Simulation summary

With LDA, we obtain for Ba2TaIrO6 (P4/mmm) (remark: doubtful: it includes the strain energy of another functional's geometry) a formation enthalpy of -2.69 eV/atom.

Calculations on Zn6CdO7 (No. 44) with MACE-MPA-0 (machine-learned potential) yield a formation enthalpy of -1.50 eV/atom.

Calculations on Ta2S5 (Pmm2) with SevenNet-0 (machine-learned potential) yield a formation enthalpy of -0.70 eV/atom.

Calculations on Ti3Lu4O12 (No. 148) with optB88-vdW (remark: doubtful: it includes the strain energy of another functional's geometry) yield a formation enthalpy of -3.65 eV/atom.

With PBE, we obtain for Tl2As2HfS6 (No. 147) a formation enthalpy of -0.62 eV/atom.

With PBE, we obtain for MnZnSeTe (No. 6) (remark: doubtful: it includes the strain energy of another functional's geometry) a formation enthalpy of -0.35 eV/atom.

Calculations on 4H-GaSe with PBE+D3(BJ) yield a formation enthalpy of -0.56 eV/atom. Measurements on GaSe (phase not stated) find a formation enthalpy of -35 kcal/mol (298 K, combustion calorimetry).

Calculations on CoIr5Si2Ge (No. 6) with MACE-MPA-0 (machine-learned potential) yield a formation enthalpy of -0.28 eV/atom.

With PBE, we obtain for Rh2Fe3Ge (No. 227) a formation enthalpy of 0.04 eV/atom.

With MACE-MPA-0 (machine-learned potential), we obtain for Al2MoB2 (No. 44) a formation enthalpy of 0.01 eV/atom.

Calculations on Ni2CoB3 (No. 12) with PBE yield a formation enthalpy of -0.29 eV/atom.

Calculations on Zn2MgSe3 (No. 25) with PBEsol (remark: doubtful: it includes the strain energy of another functional's geometry) yield a formation enthalpy of -0.83 eV/atom.

Calculations on ordered Ba0.5Sr0.5TiO3 (No. 123) with SevenNet-0 (machine-learned potential) yield a formation enthalpy of -3.15 eV/atom.

With SevenNet-l3i5 (machine-learned potential), we obtain for ordered Mg0.5Zn0.5GeO2 (No. 156) a formation enthalpy of -1.33 eV/atom.

Calculations on Ca3BPO3 (No. 194) with SevenNet-0 (machine-learned potential) yield a formation enthalpy of -2.36 eV/atom.

Calculations on SnLiTeSe (No. 160) with PBE+D3(BJ) (remark: doubtful: it includes the strain energy of another functional's geometry) yield a formation enthalpy of -0.62 eV/atom.